Formula	Symmetry	System	Functional	Remark	Result
TiCoAl	P-62m	-	r2SCAN	-	total magnetic moment per atom 0.07 μB/atom
AgCu9	C2/m, monoclinic	-	EAM (force field)	-	compression modulus 141 GPa
Pb3SnSe4	C2/m, monoclinic	(010)-oriented surface, 4.3 Å thin film	HISS+SOC	-	conduction band minimum below the vacuum level 3.53 eV
Sc3Rh2Al	P4/mmm, tetragonal	(110)-oriented surface, 6.8 Å thin film	PBEsol	-	electron work function 4.05 eV
GaB2P3	Cm, monoclinic	As at the P position (site 2 of 6), 1 out of 12	HSE06	-	calculated widest band gap in the vicinity of the Fermi level 1.057 eV; calculated energy gap between occupied and unoccupied states 1.057 eV
SrScAs	P4/nmm, tetragonal	(100)-oriented surface, 10.6 Å thin film	MS-B86bl	-	N(E) within ~0.2 eV of EF 0.798 states/eV per atom
Hf5TiN6	P-6m2, hexagonal	Nb at the Hf position (site 3 of 3), 1 out of 20	r2SCAN	-	substitutional energy 1.17 eV
PtB	R-3m	Pd substituting for Pt, 1 in 14	r2SCAN	-	N(E) within ~0.4 eV of EF 0.207 states/eV per atom
ZnSnBi2	I-42d, tetragonal	(110)-oriented surface, 9.1 Å thin film	HSE12s	doubtful: it includes the strain energy of another functional's geometry	specific surface energy 0.39 J m-2
TiMo2Al2	P4/mbm, tetragonal	(100)-oriented surface, 13.5 Å thin film	rev-vdW-DF2	-	electron work function 4.38 eV
ordered Ba0.5Sr0.5HBr2	Pm, monoclinic	-	r2SCAN	-	conduction-band effective mass 0.72 mₑ
InGaZnO4	R3m, rhombohedral	Nb at the In position, 1 out of 4	PBEsol+DMFT	-	maximum long-time d-shell magnetic moment in the paramagnetic phase 1.734 μB; largest instantaneous d-electron local moment 2.031 μB
Ni2GaO4	I41/amd	Fe substituting for Ga, 1 in 4	rMS-RPBEl	-	N(E) within ~0.4 eV of EF 0.435 states/eV per atom; spin polarization ratio near the Fermi energy 97.60 %; total magnetization of the cell 17 μB; largest local spin magnetic moment μ_spin 3.916 μB
CoPdCuSn	P3m1, trigonal	-	PBEsol	-	elastic stiffness constant C44 45.64 GPa
YScCr2O8	I-4m2, tetragonal	-	PET-OMat-S (machine-learned potential)	-	elastic stiffness constant C44 43.74 GPa; VRH Poisson's ratio 0.333; longitudinal wave velocity of the polycrystalline aggregate 6.953 km s⁻¹; polycrystalline shear wave velocity 3.483 km s⁻¹; Debye temperature derived from elastic moduli 497.7 K
MgCu6O8	Fm-3m, cubic	-	MVS	-	N(E) within ~0.4 eV of EF 0.448 states/eV per atom
Hf3TaS2Se6	P2/m, monoclinic	ultrathin sheet, 2-layer slab	HSE06+D3(BJ)	-	calculated Eg 0.00 eV
Y3PdZn2	P4/mmm, tetragonal	(110)-oriented surface, 9.9 Å thin film	SG4	-	electron work function 3.24 eV
MnCoGa2	P4/mmm, tetragonal	Ni at the Co position, 1 out of 8	r2SCAN	doubtful	substitutional energy -0.51 eV
Ag2ZnSnS4	I-42m, tetragonal	As at the Sn position, 1 out of 4	LDA	-	calculated energy gap between occupied and unoccupied states 0.000 eV
Sc5SiS4	I4/m	(110) surface, 5.8 Å film	r2SCAN	-	N(E) within ~0.2 eV of EF 0.442 states/eV per atom
La4SnPbGe4	P4/m, tetragonal	-	revTPSS	-	N(E) within ~0.4 eV of EF 0.456 states/eV per atom
CuBO2	I-42d, tetragonal	Pb at the B position, 1 out of 10	r2SCAN+rVV10	-	substitutional energy 5.49 eV
Pd2GeSi	P4mm	(110) surface, 4.8 Å film	HISS	-	calculated Eg 0.00 eV